First-principles data

Calculations on the complex formed by Zr-site Al and Zr-site Hf in monoclinic ZrO2 [P21/c, No. 14] (charge 0, spin 1/2, about C1 symmetry, nucleus: O with 1 Al at 1.85 Å and 2 Zr at 2.04 to 2.16 Å, 2.68 Å from the atom with the most spin) with r²SCAN on HSE06 geometries (remark: a lower, rearranged state exists; in a test radical the isotropic part was over 25% off the all-electron value) yield an isotropic ¹⁷O hyperfine coupling a of -8.90 MHz and an axial ¹⁷O hyperfine coupling b (A∥ = a + 2b) of -8.14 MHz.
Calculations on Sb on Sn's site next to Zn on Sn's site in rutile SnO2 [P42/mnm] (in its lowest form at each charge) with DFT-HSE06 (remark: the supercell may bias an open shell's anisotropy; not checked against measurements) yield a transition level above the valence band top at a hydrostatic volume change of -1.5% (0/-1) of 0.935 eV, a transition level above the valence band top at a hydrostatic volume change of +1.5% (0/-1) of 0.951 eV, a transition level above the valence band top at -2% biaxial strain in the (001) plane (0/-1) of 0.926 eV, a transition level above the valence band top at +2% biaxial strain in the (001) plane (0/-1) of 0.966 eV, a transition level above the valence band top at -1% strain under uniaxial stress along [100] in the most favourable orientation (0/-1) of 0.944 eV and a transition level above the valence band top at +1% strain under uniaxial stress along [100] in the most favourable orientation (0/-1) of 0.948 eV.
Calculations on V2AlC [P63/mmc] (MAX-phase structure, in shear on (0001) along [2-1-10], other stresses relaxed) with DFT-r2SCAN (remark: this method missed its lab check) yield an ideal shear strength (first peak of the true stress) of 16.0 GPa and a ratio of the ideal strength to the shear modulus of 0.100.
Calculations on a C atom (in C12H9Co2O6; bonded to O and Co; C-O 1.14 Å, C-Co 1.77 Å; one of 3 alike) of reacted dicobalt hexacarbonyl tert-butylacetylene (split into C12H9Co2O6 (on N and Si) and H (on N)) on clean (0001) surface of β-Si3N4 (adsorbed at an areal density of 0.67/nm²) with PBEsol ΔSCF on r²SCAN+rVV10 geometries (remark: its lab check passed, but had no case like this; the surface is metastable, as it has a lower form; other products may be lower; less sure, as electrons probably drifted into a level that the hole pulls down) yield a core-level C 1s binding energy (from the vacuum level of the adsorbate-free surface, calibrated to one measured line) of 292.08 eV.
Calculations on an O atom (bonded to 3 Zn; 3.19 Å from the defect) at interstitial H (charge -1; as H on metal; nearest metals Zn at 1.6 Å, Zn at 1.8 Å, Zn at 3.1 Å, Zn at 3.2 Å and Ga at 3.3 Å) in a-Ga-Zn-O (cation ratio Ga:Zn = 1:5) with DFT-r2SCAN (remark: such values missed their lab check; a learned potential made the glass; usually not the lowest form at this charge) yield a quadrupole coupling C_Q of ¹⁷O of 4.92 MHz and a field-gradient asymmetry η of 0.40.
With HSE06 on r²SCAN+rVV10 geometries, we obtain for Mg-doped rock-salt SrO (1 Mg replacing Sr in 16 formula units) (fully optimized at 0 GPa, R3m space group) (remark: not checked against measurements) a theoretical band gap of 4.94 eV.
With DFT-PBEsol, we obtain for a one-layer CuInP2Se6 sheet adopting the CuInP2S6 structure (at +1% biaxial strain, in a form with the mobile ion in the middle plane, moved towards the other metal, on the polar form's lattice) (remark: not checked against measurements) an energy relative to the polar form of 60.36 meV per 10-atom cell.
With r²SCAN+rVV10 in VASP, we obtain for an isolated Zn adatom on the bare InAs(110) surface (remark: this method missed its lab check on barriers) a hopping diffusion barrier in the easiest direction of 0.487 eV.